Calculations on Y₅ZnGa₂ in I4/mcm, #140 with r²SCAN yield a colour CIELAB (L*) of 77, a colour CIELAB (a*) of 5, a colour CIELAB (b*) of 21 and a colour CIELAB (C*) of 21. With r²SCAN, we obtain for ScAu₆Si₂ in P4/mmm, #123 a plasma frequency of 5.04 eV, a rms Fermi velocity of 7.41 ×10⁵ m/s, a resistivity times mean free path of 14.9 ×10⁻¹⁶ Ω m², a lowest plasma frequency of 4.99 eV, a highest plasma frequency of 5.07 eV and a resistivity times mean free path along best axis of 14.8 ×10⁻¹⁶ Ω m². Calculations on Hf3CoNi2 in P4/mmm with r²SCAN yield a resistivity times mean free path along worst axis of 15.9 ×10⁻¹⁶ Ω m² and a spin polarisation of current of 31 %. Calculations on RbV₂Br₈ in P-1, #2 with r2SCAN+U+rVV10 yield a volume of 35.4 Å³ per atom. Calculations on SrIrTeO₆ in P312, #149 with r²SCAN yield a gap slope with pressure of -4.3 meV/GPa, a computed gap slope with log volume of 0.40 eV, a computed least direct gap slope with log volume of 0.13 eV, a log moment slope with log volume of 0.10 and a hydrostatic bulk modulus of 94.0 GPa. With r²SCAN, we obtain for Sr3Ga4Ge2 in C2/m a permittivity at 633 nm (ε1) of 15 and a permittivity at 633 nm (ε2) of 15. With r2SCAN+U shifted to the HSE06 gap, we obtain for MnGa₂O₄ (manganese gallate) in I-4, #82 a refractive index at long wavelengths of 1.78, an electronic permittivity of 3.16, a refractive index at 589 nm of 1.82, a birefringence at long wavelengths of 0.014, a birefringence at 589 nm of 0.012 and a Abbe number of 25. With r²SCAN, we obtain for SrRh4Sn2 in P42/mnm a reflectance (450 nm) of 59 %, a reflectance (550 nm) of 58 %, a reflectance (633 nm) of 58 % and a reflectance (650 nm) of 59 %. Calculations on La₃Y₂Mg in P4/mmm, #123 with r²SCAN yield an interband ε2 (0.5 eV) of 66, an interband ε2 (0.75 eV) of 49, an interband ε2 (1 eV) of 39, an interband ε2 (1.25 eV) of 32, an interband ε2 (1.5 eV) of 27 and an interband ε2 (2 eV) of 18. With r²SCAN, we obtain for Ga6Al in P4/nbm an energy of formation of 0.15 eV per atom. With r2SCAN shifted to the HSE06 gap, we obtain for CaCuPdF₆ in P4₂nm, #102 an onset of direct absorption at 1 per μm of 3.59 eV, a computed onset above band gap of 0.05 eV, an onset of direct absorption at 10 per μm of 3.63 eV, a direct absorption at 589 nm of 0.00 per μm and an efficiency of an ideal solar cell 0.5 μm thick by direct absorption of 0.8 %. With r2SCAN+rVV10, we obtain for C₈H₁₆FeN₄Na₂O₄S₂ in P2₁/c, #14 an electrons per atom (filled shells, N 2p) of 3.7, a band centre from the valence band top (filled shells, N 2p) of -3.00 eV, an electrons per atom (filled shells, H 1s) of 0.6, a band centre from the valence band top (filled shells, H 1s) of -6.07 eV, an electrons per atom (filled shells, S 3p) of 2.5 and a band centre from the valence band top (filled shells, S 3p) of -6.20 eV. With r2SCAN+SOC, we obtain for C₄H₄Cl₆Ga₂N₂ in P2₁/c, #14 a r2SCAN gap with the coupling of 3.01 eV. With r²SCAN, we obtain for Ca₃CrTa₃N₈ in R-3m, #166 a nearest neighbours (Ta–N) of 2.09 Å, a nearest neighbours (Cr–N) of 2.12 Å and a nearest neighbours (Ca–N) of 2.40 Å. Calculations on KLiBi₂F₈ in P-1, #2 with r²SCAN yield a mean electron mass of 0.64 electron masses. Calculations on Pu(NO₂)₃ in R3m, #160 with r2SCAN+U yield a net moment of 0.00 μB per atom. Calculations on La₂Ni₄GeSi₃ in P-4m2, #115 with r²SCAN yield a mean interband ε2 from 800 to 2500 nm of 29. With r²SCAN, we obtain for Ba₂Pt₃AuSn₄ in P-4m2, #115 a resistivity times mean free path along worst axis of 37.6 ×10⁻¹⁶ Ω m². With r2SCAN+U, we obtain for Ba2MnIrO6 in Fm-3m an energy above hull of 21 meV/atom, a density of 7.55 g/cm³ and a formation energy with spin-orbit coupling of -2.213 eV/atom. Calculations on ScRhPtIn in I-4m2, #119 with r²SCAN yield a plasma frequency of 5.06 eV, a rms Fermi velocity of 7.94 ×10⁵ m/s, a resistivity times mean free path of 15.5 ×10⁻¹⁶ Ω m², a lowest plasma frequency of 2.70 eV, a highest plasma frequency of 7.88 eV and a resistivity times mean free path along best axis of 6.54 ×10⁻¹⁶ Ω m². Calculations on Ca₂CeWO₆ in R-3, #148 with r2SCAN+U yield a sizes of spin moments (with spin-orbit coupling, Ce) of 0.93 μB, a sizes of spin moments (with spin-orbit coupling, W) of 0.41 μB and a net spin moment (with spin-orbit coupling) of 1.93 μB per formula unit. Calculations on Ca₂Ag₃Au₂ in C2/m, #12 with r²SCAN yield a states at the Fermi level of 0.32 per eV per atom. Calculations on Ra₃SrPo₄ in Cmmm, #65 with r2SCAN+SOC yield a valence spin splitting of 0.00 meV, a valence spin splitting coefficient α of 0.00 eV Å, a conduction spin splitting of 0.00 meV and a conduction spin splitting coefficient α of 0.00 eV Å. With r2SCAN+U, we obtain for Mn₂(CO₃)₃ (manganese(III) carbonate) in P1, #1 a mean electron mass of 2.70 electron masses. With r²SCAN, we obtain for CaMg2Cu in Cmcm a wavelength (dip in reflectance) of 620 nm and a reflectance (dip in reflectance) of 63 %. With r²SCAN, we obtain for Y₂Ti₃Ge₄ in P2₁/c, #14 a field gradient Vzz (Y) of -1.94 ×10²¹ V/m² and a field gradient's asymmetry (Y) of 0.96. Calculations on La₃Au₂Zn₂Si₄ in Immm, #71 with r²SCAN yield a plasma frequency of 2.89 eV, a rms Fermi velocity of 4.28 ×10⁵ m/s, a resistivity times mean free path of 28.3 ×10⁻¹⁶ Ω m², a lowest plasma frequency of 1.93 eV, a highest plasma frequency of 3.38 eV and a resistivity times mean free path along best axis of 19.2 ×10⁻¹⁶ Ω m². With r²SCAN, we obtain for HfZr₂NiRh₂Al₃ in Amm2, #38 a states at Fermi level with spin-orbit coupling of 0.49 per eV per atom and a cohesive energy with spin-orbit coupling of 5.63 eV/atom. With r2SCAN shifted to the HSE06 gap, we obtain for Li₅AlO₄ (pentalithium aluminate) in Pbca, #61 a refractive index at long wavelengths of 1.60, an electronic permittivity of 2.56, a refractive index at 589 nm of 1.62, a birefringence at long wavelengths of 0.007, a birefringence at 589 nm of 0.007 and a Abbe number of 56. Calculations on YScGa₂ in Amm2, #38 with r²SCAN yield a colour CIELAB (L*) of 74, a colour CIELAB (a*) of 0.00, a colour CIELAB (b*) of 7 and a colour CIELAB (C*) of 7. With r²SCAN, we obtain for LiNb2O4 in Pnnm a site moments (Nb) of 0.04 μB. With r²SCAN, we obtain for CsAtF₂ in R-3m, #166 a nearest neighbours (At–F) of 2.19 Å and a nearest neighbours (Cs–F) of 3.03 Å.